DFT results

Crystal; Symmetry; Case; Functional; Remark; Result
Co4RhNiAl6; Imm2, no. 44; +0.5% [001] uniaxial strain; HSE12s; -; "density of states within about 0.4 eV of the Fermi level 0.285 states/eV per atom; spin polarisation near the Fermi level -20.80 %; largest spin moment on one atom 1.632 μB"
Li2MnZrSe4; P2/m, no. 10; alternating spin-up and spin-down (100) planes; SOGGA; -; "density of states within about 0.4 eV of the Fermi level 0.205 states/eV per atom; largest spin moment on one atom 4.212 μB"
Co3Pt8; C2/m, no. 12; -; SOGGA; -; "density of states within about 0.4 eV of the Fermi level 1.185 states/eV per atom; spin polarisation near the Fermi level -35.19 %; largest spin moment on one atom 1.977 μB"
Ru4Ag2CuNi5; Cm; Cm order with 44% unlike pairs; PBEsol; -; "density of states within about 0.4 eV of the Fermi level 1.449 states/eV per atom; spin polarisation near the Fermi level -3.48 %; largest spin moment on one atom 0.510 μB"
NiAu7; I4/mmm, no. 139; -; HSE06; -; density of states within about 0.4 eV of the Fermi level 0.281 states/eV per atom
Nb8Co4SnSb3; Cm, no. 8; biaxial ε_∥ = -1.2%, (100) plane; r²SCAN; -; "density of states within about 0.4 eV of the Fermi level 0.760 states/eV per atom; energy relative to the unstrained cell 5.075 meV/atom; mean in-plane stress, positive in tension -3.708 GPa"
ordered MgTe0.25Se0.25S2.5; P-1, no. 2; -; N12-SX; -; density of states within about 0.4 eV of the Fermi level 0.147 states/eV per atom
CuCr5Se8; F-43m, no. 216; -; AM05; -; "density of states within about 0.4 eV of the Fermi level 0.312 states/eV per atom; spin polarisation near the Fermi level 90.74 %; largest spin moment on one atom 3.289 μB"
TaW2Mo5; P42/mmc; -; MS1; -; "density of states within about 0.4 eV of the Fermi level 0.459 states/eV per atom; energy relative to the I4/mmm order 0.901 meV/atom"
MgTi2O4; Cmcm, no. 63; (001) biaxial strain, ε_∥ = +3%, ε_⊥ = 0; MS-B86bl; -; density of states within about 0.4 eV of the Fermi level 0.459 states/eV per atom
Hf4CAs; I41md, no. 109; -; PBEsol; -; density of states within about 0.4 eV of the Fermi level 0.442 states/eV per atom
FePt3Pd8; P2/m, no. 10; with the lattice vectors of FePt3Ni8; r²SCAN; -; "density of states within about 0.4 eV of the Fermi level 0.919 states/eV per atom; spin polarisation near the Fermi level -12.21 %; largest spin moment on one atom 3.237 μB"
Sc8BiSbTe6; Fmm2, no. 42; -1% [010] uniaxial strain; HSE06; -; density of states within about 0.4 eV of the Fermi level 0.427 states/eV per atom
TaW3S5Te3; P3m1, no. 156; biaxial ε_∥ = -2.25%, (0001) plane; LDA; -; density of states within about 0.4 eV of the Fermi level 0.234 states/eV per atom
Ir4CuAuZn6; C2/m, no. 12; C2/m configuration; r²SCAN; doubtful; density of states within about 0.4 eV of the Fermi level 0.231 states/eV per atom
Co6Ga5Ge; Cmmm, no. 65; ferromagnetic order; LDA; -; "density of states within about 0.4 eV of the Fermi level 0.667 states/eV per atom; spin polarisation near the Fermi level 9.22 %; largest spin moment on one atom 0.264 μB"